Formula & Space group & Method & Computed E$_{gap}$ [eV] \\
\hline
BiTaOF6 & Aem2 & r2SCANh & 4.96 \\
FeBe$_2$Si$_3$ & #108 & r²SCAN & 0.00 \\
IrAsS & #160 & DD-r2SCANH with spin-orbit coupling & 1.15 \\
CuNi$_3$O$_7$ & #2 & r²SCAN & 0.64 \\
PbSc2Te3Se & R3m & r²SCAN & 0.92 \\
ordered Cd$_{0.5}$Zn$_{0.5}$Sb$_2$ & #22 & HSE & 0.34 \\
PtPo$_7$O$_{16}$ & #15 & r²SCAN & 2.04 \\
Sc$_2$O$_2$Te & #15 & HSE & 1.64 \\